DFT results

GaAlAs2 (P-4m2) with S on 3.12% of the As sites (6.8×10²⁰ cm⁻³), ordered alloy, periodic array of neutral dopants, at the undoped r2SCAN lattice, site symmetry mm2; DFT-r2SCAN (remark: not checked against measurements); mean NN distance d_NN of S: 2.478 angstrom; length of the shortest bond to sulfur: 2.400 angstrom; longest S nearest-neighbor bond length: 2.557 angstrom; shift of S away from its nominal lattice site: 0.03 angstrom; average bond length of the replaced host atom before doping: 2.457 angstrom